DFT-r2SCAN run on thorium germanate (ThGeO4) (space group I41/amd), -3% uniaxial strain along [100], other dimensions held finished: average distance from each atom to its closest neighbor = 1.835 angstrom, minimum distance from O to its nearest neighbors = 1.744 angstrom, distance from O to its farthest first-shell neighbor = 1.746 angstrom
DFT-r2SCAN run on Sn2W2MoS10, freestanding sheet finished: average distance from each atom to its closest neighbor = 2.438 angstrom, thickness excluding van der Waals radii = 3.132 angstrom, lattice parameter a = 3.319 angstrom, cell length b = 30.41 angstrom, mean distance between the tin site and the 6 closest atoms = 2.635 angstrom
DFT-PBEsol run on Pd3Fe (space group Pm-3m), on the lattice of Co3Fe finished: average distance from each atom to its closest neighbor = 2.466 angstrom, mean distance between the palladium site and the 12 closest atoms = 2.466 angstrom
DFT (LDA) run on Ti2IrCu (space group P21/m), on the lattice of Ti2CoCu finished: average distance from each atom to its closest neighbor = 2.477 angstrom, mean distance between the iridium site and the 4 closest atoms = 2.495 angstrom
DFT-PBEsol run on ScMn2 (space group P63/mmc), on the lattice of TaMn2 finished: average distance from each atom to its closest neighbor = 2.481 angstrom, mean distance between the scandium site and the 16 closest atoms = 2.815 angstrom
DFT-PBEsol run on CsAuBr2Cl (space group Cm), +2.25% shear strain between [100] and [010] finished: average distance from each atom to its closest neighbor = 2.685 angstrom, minimum distance from Cs to its nearest neighbors = 3.742 angstrom, distance from Cs to its farthest first-shell neighbor = 3.905 angstrom
DFT-PBEsol run on GaBNSb (space group R3m), on the lattice of AlBNSb finished: average distance from each atom to its closest neighbor = 1.832 angstrom, mean distance between the gallium site and the 3 closest atoms = 2.051 angstrom
DFT-r2SCAN run on cadmium diphosphide (CdP2) (space group I4122), +4.5% shear strain between [110] and [001] finished: average distance from each atom to its closest neighbor = 2.334 angstrom, minimum distance from Cd to its nearest neighbors = 2.583 angstrom, distance from Cd to its farthest first-shell neighbor = 2.689 angstrom
DFT-PBEsol run on InGaNAs (space group R3m), +2% biaxial strain in the (11-20) plane, other dimensions held finished: average distance from each atom to its closest neighbor = 2.262 angstrom, minimum distance from N to its nearest neighbors = 2.143 angstrom, distance from N to its farthest first-shell neighbor = 2.186 angstrom
DFT-r2SCAN run on MgSnSb2 (space group R3m), on the lattice of MgSnBi2 finished: average distance from each atom to its closest neighbor = 2.851 angstrom, mean distance between the antimony site and the 4 closest atoms = 2.906 angstrom
DFT-PBEsol run on RuNiSi2 (space group P21), +1.6% uniaxial strain along [001], other dimensions held finished: average distance from each atom to its closest neighbor = 2.380 angstrom, minimum distance from Si to its nearest neighbors = 2.368 angstrom, distance from Si to its farthest first-shell neighbor = 2.931 angstrom
DFT-PBEsol run on AlAg (space group C2/m), on the lattice of AlCu finished: average distance from each atom to its closest neighbor = 2.412 angstrom, avg. 1NN shell distance (Ag site) = 2.577 angstrom